V3Mn4Ge (space group Pmmm) by r2SCAN => magnetisation μ_0M 0.53 T, P(E_F) 82 %
Rh13Ir3 (space group Amm2) by r2SCAN => minimum Rh–Ir interatomic distance 2.66 angstrom, d_NN(Rh–Rh) 2.68 angstrom
CoFeCl4 (space group P-42c) by r²SCAN+U+rVV10 => average electron effective mass 7.20 mₑ
Ni6CuSb (space group P-6m2) by r2SCAN => partial DOS of Ni 3d states at E_F per eV and Ni atom 0.88, partial DOS of Cu 3d states at E_F per eV and Cu atom 0.24, partial DOS of Sb 5s states at E_F per eV and Sb atom 0.048, partial DOS of Sb 5p states at E_F per eV and Sb atom 0.17
C19H13N5O2 (space group Cc) by r²SCAN+rVV10 => electron effective mass m_n* (density of states) 13 mₑ, conduction-band effective DOS at 300 K 1.2e+21 cm^-3, E_CB2 − E_CB1 0.00 eV, effective mass of a hole (m*_h) 11 mₑ, effective hole mass for density of states calculations 8.9 mₑ, valence-band effective DOS at 300 K 6.6e+20 cm^-3
RhICl2 (space group C2/m) by r²SCAN+rVV10 shifted to the HSE06 gap => refractive index (589 nm, 23° from c) 2.46, n (λ = 589 nm, E at 36° to a) 2.84, index of refraction for b-polarized light (589 nm) 2.94
PuRuAsH2 (space group Cmcm) by r2SCAN => Pu local moment 4.40 Bohr magnetons, Ru local moment 0.06 Bohr magnetons, As local moment -0.09 Bohr magnetons
C10H4Cl2N4S4 (space group P21/c) by r²SCAN+rVV10 => V_zz(Cl) 36.6 ×10²¹ V/m², Cl quadrupolar asymmetry parameter η_Q 0.18, Cl NQCC (absolute value) 72.4 MHz, highest zero-field quadrupole resonance frequency of the Cl nuclei 36.4 MHz
Sc4AuGa3 (space group Pmm2) by r2SCAN => Bader partial charge averaged over Sc sites 1.52 e, Bader partial charge averaged over Au sites -1.96 e, Bader partial charge averaged over Ga sites -1.37 e
Na(H2)(SH) (space group Pmc21) by HSE06 => computed band gap 4.43 eV
YRh2Au (space group P4/mmm) by r2SCAN => enthalpy of formation -0.60 eV/atom
NdOF (space group Pnma) by r2SCAN => minimum Nd–O interatomic distance 2.34 angstrom, minimum Nd–F interatomic distance 2.44 angstrom
BaIn2Te2S2 (space group Cccm) by HSE06 => computed band gap 2.51 eV
C17H12FNO3 (space group P21) by r²SCAN+rVV10 shifted to the HSE06 gap => E_onset (direct absorption, α = 1/μm) 3.71 eV, computed E_onset − E_g 0.07 eV, E_onset (direct absorption, α = 10/μm) 3.73 eV, linear absorption coefficient (direct transitions, 589 nm) 0.00 per μm, maximum theoretical PV efficiency for a 0.5-micrometer-thick absorber (direct absorption only) 0.5 %
Ca6As3O2 (space group I4/mmm) by r2SCAN => total magnetic moment per atom 0.00 Bohr magnetons per atom
AcTaS4 (space group I41/amd) by r²SCAN+rVV10 => E above hull 44 meV per atom, cohesive energy of the solid 5.74 eV/atom, D_calc 4.99 g cm⁻³, formation energy E_f calculated with spin–orbit coupling (SOC) -1.659 eV/atom
Sr2PdAuP2 (space group P-6m2) by r2SCAN => Bader partial charge averaged over Sr sites 1.45 e, Bader partial charge averaged over Pd sites -0.56 e, Bader partial charge averaged over Au sites -0.62 e, Bader partial charge averaged over P sites -0.87 e
Sc4RuPd2Sn (space group R-3m) by r2SCAN => interband ε_2 averaged over 800–2500 nm 39
Fe2P2O7 (space group P-1) by r²SCAN+U => mean Fe spin magnetic moment including the spin polarization it induces 4 Bohr magnetons
Rb2Au2Sn (space group C2/c) by r2SCAN => enthalpy of formation -0.33 eV/atom
Sr3ScIn12 (space group P4/mmm) by r2SCAN => real dielectric function ε_1(633 nm) -22, imaginary part of the dielectric function at 633 nm 17
Pt5B2 (space group C2/c) by r2SCAN => (ρλ)_max (worst transport axis) 22.3 ×10⁻¹⁶ Ω m²
C10H18CdO9 (space group C2/c) by r²SCAN with spin–orbit coupling => band gap E_g including spin-orbit coupling (r2SCAN) 4.28 eV
Yb2Ti(BO3)2 (space group C2/m) by r²SCAN+U => hole eff. mass (a direction) 32 mₑ
Rh4Zn3Sn (space group P4/mmm) by r2SCAN => shear modulus 86.9 GPa, modulus of elasticity 227 GPa, Poisson ratio (ν) 0.31, D_calc 10.7 g cm⁻³, incompressibility K 195 GPa, universal anisotropy 0.32
SrCl2F2 (space group C2/m) by r2SCAN => energy separation between the two highest valence bands 0.32 eV
HfTaNb2 (space group Fm-3m) by r2SCAN => Bader partial charge averaged over Hf sites 0.76 e, Bader partial charge averaged over Ta sites -0.39 e, Bader partial charge averaged over Nb sites -0.18 e
Au2ZnGa2 (space group P63/mmc) by r2SCAN => CIELAB lightness 85, CIELAB red-green coordinate a* 2, CIELAB b* -4, CIELAB chroma C* 4
LaAgIn (space group P-62m) by r2SCAN => V_zz(La) 2.06 ×10²¹ V/m², La quadrupolar asymmetry parameter η_Q 0.80, La NQCC (absolute value) 10.2 MHz, highest zero-field quadrupole resonance frequency of the La nuclei 2.05 MHz, V_zz(In) 6.96 ×10²¹ V/m², In quadrupolar asymmetry parameter η_Q 0.23
Cs2PuCl6 (space group P-3m1) by r²SCAN+rVV10 shifted to the HSE06 gap => index of refraction at 589 nm for light polarized perpendicular to the c-axis 1.83, refractive index along the c axis at 589 nm 1.78; vs experiment: refractive index = 1.728 (at 589 nm, middle principal value), refractive index = 1.699 (at 589 nm, least principal value)
Sc3O3(PO4) (space group R3m) by HSE06 => computed band gap 6.63 eV
LaAgO3 (space group Pbcm) by r²SCAN shifted to the HSE06 gap => refractive index for 589 nm light polarised parallel to the a-axis 2.31, index of refraction for b-polarized light (589 nm) 2.49, refractive index along the c axis at 589 nm 2.84